H in Rh with 2000 ppm Ir at 150 °C and +0.75 GPa by PBE with harmonic transition-state theory and trapping (remark: positive pressure is hydrostatic tension) -> log10 of the apparent D in m²/s -12.01